DFT results

When Mo2O2Br3Cl5 [P1] is calculated with rev-vdW-DF2 (remark: doubtful), the hole conductivity effective mass (directional harmonic mean) is 1.633 m₀.
We ran mBJ on Ga₂SiGeO₆ [P31m] and found that its hole conductivity effective mass (directional harmonic mean) is 1.236 m₀.